{"formula": "monoclinic Zn2BeMgTe4", "sg": "Pm", "xc": "vdW-DF2", "Hill-averaged shear modulus G_H [GPa]": 19.67, "VRH-averaged elastic modulus E [GPa]": 50.13, "largest normal-mode wavenumber at the simulation cell's Brillouin-zone center [1/cm]": 384.8, "isotropic Poisson ratio (VRH)": 0.274, "aggregate compressional wave velocity V_P [km/s]": 3.738, "aggregate shear-wave velocity V_S [km/s]": 2.085}
{"formula": "rhombohedral Sn2Mn3", "sg": "R-3m", "xc": "r2SCAN", "remark": "not the ground state; doubtful", "Hill-averaged shear modulus G_H [GPa]": 42.22, "VRH-averaged elastic modulus E [GPa]": 101.0, "elastic stiffness constant C11 [GPa]": 115.6, "elastic stiffness constant C12 [GPa]": 37.86, "elastic stiffness constant C13 [GPa]": 22.51, "elastic stiffness constant C33 [GPa]": 103.7}
{"formula": "BeZn3S4", "sg": "I-42m", "xc": "PET-OMat-S (machine-learned potential)", "Hill-averaged shear modulus G_H [GPa]": 40.12, "VRH-averaged elastic modulus E [GPa]": 102.1, "elastic stiffness constant C11 [GPa]": 110.3, "elastic stiffness constant C12 [GPa]": 57.21, "elastic stiffness constant C13 [GPa]": 57.11, "elastic stiffness constant C33 [GPa]": 108.6}
{"formula": "tetragonal ordered GaP0.2As0.8", "sg": "I-4m2", "xc": "SevenNet-l3i5 (machine-learned potential)", "Hill-averaged shear modulus G_H [GPa]": 31.82, "VRH-averaged elastic modulus E [GPa]": 81.81, "elastic stiffness constant C11 [GPa]": 111.2, "elastic stiffness constant C12 [GPa]": 30.37, "elastic stiffness constant C13 [GPa]": 48.52, "elastic stiffness constant C33 [GPa]": 94.77}
{"formula": "tetragonal Hg2SiS4", "sg": "I-42m", "xc": "PET-OMat-S (machine-learned potential)", "Hill-averaged shear modulus G_H [GPa]": 12.55, "VRH-averaged elastic modulus E [GPa]": 33.16, "elastic stiffness constant C11 [GPa]": 38.52, "elastic stiffness constant C12 [GPa]": 23.03, "elastic stiffness constant C13 [GPa]": 28.54, "elastic stiffness constant C33 [GPa]": 45.45}
{"formula": "tetragonal Rh4Sc4Y5", "sg": "I4/m", "xc": "PET-MAD-S 1.6 (machine-learned potential)", "Hill-averaged shear modulus G_H [GPa]": 22.31, "VRH-averaged elastic modulus E [GPa]": 60.53, "elastic stiffness constant C11 [GPa]": 91.28, "elastic stiffness constant C12 [GPa]": 55.27, "elastic stiffness constant C13 [GPa]": 60.42, "elastic stiffness constant C33 [GPa]": 100.0}
{"formula": "tetragonal Al5ZnCo4", "sg": "P4/mmm", "xc": "MACE-MPA-0 (machine-learned potential)", "Hill-averaged shear modulus G_H [GPa]": 48.62, "VRH-averaged elastic modulus E [GPa]": 129.7, "elastic stiffness constant C11 [GPa]": 244.6, "elastic stiffness constant C12 [GPa]": 105.0, "elastic stiffness constant C13 [GPa]": 105.2, "elastic stiffness constant C33 [GPa]": 126.6}
{"formula": "monoclinic Bi2Ba5O2", "sg": "C2/m", "xc": "MACE-MPA-0+D3(BJ) (machine-learned potential)", "Hill-averaged shear modulus G_H [GPa]": 13.04, "VRH-averaged elastic modulus E [GPa]": 33.08, "isotropic Poisson ratio (VRH)": 0.269, "aggregate compressional wave velocity V_P [km/s]": 2.608, "aggregate shear-wave velocity V_S [km/s]": 1.467, "Debye temperature from elastic constants [K]": 149.1}